Calculated properties

- Pt3IrGe4 (C2/m): r²SCAN mean first-shell distance at the Pt site 2.878 Å
- SrBi₂O₆ (P3̄1m), +3% uniaxial strain along [11-20]: GW (G0W0@r²SCAN) lowest photon energy hν with α ≥ 10 μm⁻¹ 3.572 eV, reflectivity at 589 nm 12.23 %, refractive index at 589 nm 2.076, extinction coefficient κ (λ = 589 nm) 0.000, refractive index at 193 nm 2.046, extinction coefficient κ (λ = 193 nm) 0.594